intermetallic CaPtZn₃, (110) slab, about 10 Å thick ({112} on the underlying tetragonal axes), with Li for the outermost Ca by HSE -> calculated Eg 0.0 eV